r²SCAN+U predicts that MnGa3O6 (space group #12) has a net magnetization of 0.0 μB/atom.
r²SCAN+rVV10 gives ThTe2 (space group #85) a net magnetization of 0.0 μB/atom.
r2SCAN predicts that Ca2Fe2TaN5 (space group #5) has a net magnetization of 0.0 μB/atom.
r2SCAN predicts that Mg3TiO5 (space group #55) has a net magnetization of 0.0 μB/atom.